Calculated properties

When an O atom (bonded to O and Si of the surface) of adsorbed atomic O on α-cristobalite SiO2(101) with 4.9 single silanols per nm² (coverage 0.61 per nm²) is calculated with r2SCAN on r2SCAN+rVV10 geometries (remark: at best metastable, as a reacted form is lower; a bond of the surface opens; less sure, as electrons probably drifted into a level that the hole pulls down), the Bader atomic charge q(O) in the core-hole final state, hole charge counted is -0.44 e and the adsorbate's uptake of Bader electrons in response to core ionisation (overstates the charge transfer) is 0.64.
We ran r2SCAN on r2SCAN+rVV10 geometries on an O atom (bonded to H and C; donating an H bond to F) of intact adsorbed acetic acid on fluorinated monoclinic HfO2(-111), with 18.3 F per nm² (coverage 0.76 per nm²) (remark: the surface is metastable, as it has a lower form; a bond of the surface opens) and found that its Bader atomic charge q(O) in the electronic ground state is -1.21 e, its Bader atomic charge q(O) in the core-hole final state, hole charge counted is -0.71 e and its adsorbate's uptake of Bader electrons in response to core ionisation (overstates the charge transfer) is 0.13.